Ru3Sr2BaO9 (Cmmm, No. 65), -3% (100) biaxial strain by GGA-PBE → longest Sr bond length in the first coordination shell 2.894 angstrom, strain along the (100) plane normal 2.614 %
Ti3SrBa2O9 (Pmm2, No. 25), -2.4% strain applied along the [001] axis by GGA-PBE → longest Sr bond length in the first coordination shell 3.449 angstrom, mean transverse normal strain 0.539 %
Sr2PbTiO6 (P4mm), +3% shear strain between [110] and [001] by GGA-PBE (remark: doubtful: the result may have an error that comes from the set-up or the analysis) → longest Sr bond length in the first coordination shell 2.929 angstrom